First-principles data

Compound & Space group & Case & Method & Remark & Result \\
\hline
Mo(110) at a terrace loading of 3.6 Cl/nm² & - & etch step *MoCl2 + *Cl → MoCl3(g) (the Mo is an adatom, and takes Cl from the terrace), 1.12 nm² cell & r²SCAN+rVV10 & not checked against measurements; a higher saddle may lie on the way; other bonds change too; the open-shell product is less sure & max_(i<j) (Ej − Ei) along the reaction path, including desorption 6.09 eV \\
rhombohedral GeTe & - & Sb replacing Ge & HSE06 + a hydrogenic model with r²SCAN's band mass & spin-orbit coupling matters here, and is left out; this method missed its lab check & (+1/0) CTL above the VBM 0.73 eV; (+1/0) CTL below the CBM 0.00 eV \\
the reaction CH3N* → CH3* + N* on Si-terminated CoSi2(111) & - & - & r²SCAN+rVV10//rev-vdW-DF2 & not checked against measurements; the surface itself rearranges & energy of reaction with all species adsorbed separately 0.07 eV \\
amorphous Ga-Zn-O with Ga:Zn = 5:1 & - & Zn atom (bonded to 4 O at 1.92 to 2.08 Å) (the higher in coupling of 2 such), defect-free, quenched sample 2 & LAK on r²SCAN geometries & such values missed their lab check; a learned potential made the glass & ⁶⁷Zn quadrupolar coupling constant C_Q 21.9 MHz \\
electron-attachment-induced cleavage of vapor-phase CH3Br into neutral CH3 and the atomic bromine anion & - & - & r²SCAN-D4//ωB97X-D3(BJ) & not checked against measurements & thermochemical onset at 0 K -0.51 eV \\
substitutional P at a top-layer Ni site of the Ni-terminated δ-Ni2Si(100) surface & - & axes b < a < c & RPBE on rescaled rev-vdW-DF2 geometries & the same calculation in rev-vdW-DF2 missed its lab check on pure metals; the clean slab may be magnetic; metastable, as the impurity lies lower away from the site & E_sub (P from PH3(g) − 3/2 H2(g), Ni to FM bulk Ni) 0.00 eV \\
TiCl4 adsorption on the pristine WC(0001) slab with W termination & - & coverage 1.14 per nm², intact & r²SCAN+rVV10 & at best metastable, as a reacted form is lower in r2SCAN+rVV10 & net Bader charge of the adsorbate -1.21 e; ΔΦ -0.30 eV \\
O vacancy at the 180° domain boundary on the (010) plane in polar Pca2₁ HfO2 & - & with the tetragonal pattern reversed and the polar layers in register, which is locally Pbca, charge +2, defect at (0.25, 0.75, 0.25) of the non-polar parent's cell, 3-fold O site, one defect per 53 Å² of wall, wall moving with oxygen staying in its cation tetrahedron & LDA on r²SCAN+rVV10 geometries & not checked against measurements; the top may be too high, as the path runs back on itself; uncorrected for its images' field, which can attract the wall & activation energy for the domain wall to step through the defect (easier direction) 0.529 eV; harder-direction activation barrier for a domain-wall step across the defect 0.629 eV; overall activation energy for the domain wall to cross the defect, easier direction 1.975 eV; overall migration barrier of the domain wall past the defect in the harder direction 1.975 eV \\
gaseous Ir(C5Me5)(CO)2⁻ & - & doublet, anion of: dicarbonyl(pentamethylcyclopentadienyl)iridium & ωB97X-D3(BJ) & the ion is at best metastable & Hirshfeld charge of the iridium atom 0.03 e; Hirshfeld charge on the pentamethylcyclopentadienyl ligand -0.46 e; lowest CO ligand charge (Hirshfeld) -0.30 e; maximum Hirshfeld partial charge among the CO ligands -0.27 e; integrated spin density on the Ir atom (Hirshfeld partitioning) 0.29; Hirshfeld spin population on the pentamethylcyclopentadienyl ligand 0.26 \\
scission of CH3CH* into CH2CH* and H* on γ-TiAl(110) terminated by Al & - & - & harmonic transition-state theory on rev-vdW-DF2 & this method missed its lab check on barriers & log₁₀ of the forward rate constant kf (s⁻¹) at 200 °C 3.0; log₁₀ of the forward rate constant kf (s⁻¹) at 300 °C 4.7; log₁₀ of the forward rate constant kf (s⁻¹) at 400 °C 5.9; log10 of the backward rate constant in site⁻¹ s⁻¹ at 300 °C and unit coverages 4.6 \\
Cl at the coherent Rh(111)/Ru(0001) interface & - & one solute atom per 0.75 nm², matched at 1:1 surface cells, rotated by 0°, Ru strained by -0.6% and -0.6% & DFT-r2SCAN & not checked against measurements; an idealized interface, with no sites tried inside the Ru & E_seg at the most favorable segregation site, relative to a substitutional site in bulk Rh (negative if bound) -0.14 eV \\
C & No. 227 & struck C lattice atom, bonded to 4 C, 184-atom cell at 0 K, kicked about 3° off [110], 37° from pointing at a bonded neighbour, on a line that passes 0.1 Å from the C atom 2.5 Å ahead, one trajectory after a recoil of 61.6 eV & r²SCAN molecular dynamics & - & kinetic energy of the primary knock-on atom at 24.48 fs 2.65 eV; kinetic energy of the primary knock-on atom at 35.74 fs 1.10 eV; kinetic energy of the primary knock-on atom at 54.3 fs 0.06 eV; kinetic energy of the primary knock-on atom at 81.19 fs 0.31 eV; kinetic energy of the primary knock-on atom at 121.4 fs 0.75 eV; kinetic energy of the primary knock-on atom at 180.97 fs 0.53 eV \\
near-interfacial V_O defect with one N atom added, a-SiO2 on a-InGaZnO4 & - & 1.2 Å into the amorphous InGaZnO4 from interface 2 & DFT-r2SCAN & one site in one model; includes a wider rearrangement of the stack; not checked against measurements & Eb(N) at constant q = +1 (vs. free N atom, Eb > 0 means bound) 2.80 eV \\
amorphous 2:1:2 indium-gallium-zinc oxide & - & O atom (bonded to 2 In, 1 Ga and 1 Zn at 1.84 to 2.33 Å), defect-free, quenched sample 2 & HSE06 on r²SCAN geometries & such values missed their lab check; a learned potential made the glass; the sign means little, as η is near 1 & ¹⁷O quadrupole coupling constant (C_Q) 3.77 MHz \\
AlMe3 adsorbed on bare NiSi(010), in the setting Pnma, whose b is the shortest axis & - & coverage 0.89 per nm², intact & vdW-DF2 & not checked against measurements; the slab relaxes otherwise than in r2SCAN+rVV10; the thin slab distorts; counts from the monomer, though the vapour can be largely dimers; the surface is metastable, as it has a lower form; at best metastable, as a reacted form is lower in r2SCAN+rVV10 & adsorbate binding energy Eb (more negative = stronger binding) -0.33 eV \\
H/Ir(111) with 7.9 H atoms nm⁻² adsorbed on the originally clean surface & - & reaction H(g) → H(surface), 0.76 nm² cell & r²SCAN+rVV10 & this method missed its lab check & mean reaction energy between zero coverage and this coverage -2.90 eV \\